First-principles data

* Mo2C (Pbcn, orthorhombic), bound Cl–vacancy pair, with the vacancy on the C site,: PBEsol on rescaled r2SCAN geometries (remark: not checked against measurements; the lowest interstitial has a host atom off its site, which may take a high barrier to reach; in the undisturbed crystal it would dissolve less, bind to vacancies more strongly and perhaps move faster) log10 of the vacancy concentration per host atom required to trap 50% of the Cl at 100 °C -21.9, log10 of the vacancy concentration per host atom required to trap 50% of the Cl at 400 °C -12.2, log10 of the vacancy concentration per host atom required to trap 50% of the Cl at 800 °C -7.8
* Ag (Fm-3m, cubic), bound vacancy–chlorine pair: r2SCAN+rVV10 on rescaled r2SCAN geometries (remark: not checked against measurements) log10 of the vacancy concentration per host atom required to trap 50% of the Cl at 100 °C -43.2, log10 of the vacancy concentration per host atom required to trap 50% of the Cl at 400 °C -24.3, log10 of the vacancy concentration per host atom required to trap 50% of the Cl at 800 °C -15.6